formula	symmetry	system	theory	remark	result
orthorhombic InSc2N3	Immm, orthorhombic	at the lattice parameters of YSc2N3	DFT (PBEsol)	-	mean distance to the nearest neighbour 2.259 Å; mean distance from the In site to its 6 nearest neighbours 2.349 Å
trigonal Hf2WMo3N6	P3m1, trigonal	-0.75% (0001) biaxial strain	DFT (PBEsol)	-	volume 10.3 Å³/atom
monoclinic Rb2Fe2O3F2	C2/m, monoclinic	-	PBE+U	-	largest spin moment on one atom 4.180 μB
TaNbSiGe	Pmm2	-	PET-OMAD-S (machine-learned potential)	-	bulk modulus 167 GPa
rhombohedral In6TeO12	R-3, rhombohedral	-	DFT (PBE)	doubtful: it includes the strain energy of another functional's geometry	formation energy -1.45 eV/atom
tetragonal Ba3Y2S6	I4/mmm, tetragonal	-	hybrid DFT (HSE06)	-	calculated smallest direct gap 2.498 eV
tetragonal HfNbC2	P4/mmm, tetragonal	-	PET-MAD-S 1.6 (machine-learned potential)	-	elastic constant C44 139.2 GPa; Poisson's ratio (Hill average) 0.215; longitudinal speed of sound in a polycrystal 6.846 km/s; transverse speed of sound in a polycrystal 4.127 km/s; elastic Debye temperature 597.6 K
monoclinic V4Mn3AgO12	C2/m, monoclinic	-	DFT (r2SCAN)	-	net magnetic moment 0.90 μB/atom
γ-TiFeH2	Cmmm, orthorhombic	-0.8% (001) biaxial strain	DFT (PBE)	-	density of states within about 0.2 eV of the Fermi level 0.693 states/eV per atom; spin polarisation near the Fermi level -4.02 %; largest spin moment on one atom 0.221 μB; energy relative to the unstrained cell 0.595 meV/atom; mean in-plane stress, positive in tension -1.862 GPa
H2Mg2SiO5	Imm2	+1% biaxial strain in the (001) plane	DFT (r2SCAN)	doubtful	hole mass (harmonic mean over directions) 6.460 m_e
hexagonal Pd6TlBBi	P-6, hexagonal	-	DFT (r2SCAN)	-	formation energy -0.18 eV/atom
GaS	-	isolated sheet	RPBE+D3+SOC	-	calculated band gap 2.61 eV
orthorhombic MgZnHF3	Cmcm, orthorhombic	-	DFT (PBEsol)	-	formation energy -2.16 eV/atom
rhombohedral ordered In0.5Ga0.5P	R-3m, rhombohedral	-	DFT (r2SCAN)	-	density 5.468 g/cm³; mean distance to the nearest neighbour 2.618 Å; lattice constant a 3.751 Å; lattice constant c 18.43 Å; mean distance from the P site to its 6 nearest neighbours 2.657 Å
monoclinic ordered SnS1.75Se0.25	Pm, monoclinic	uniaxial strain ε = -1.5% along [100]	PBE+D3(BJ)	-	mean electron effective mass 0.34 m_e
tetragonal AgAuRe2O8	I-4, tetragonal	-	DFT (PBE)	doubtful	hole mass (harmonic mean over directions) 2.235 m_e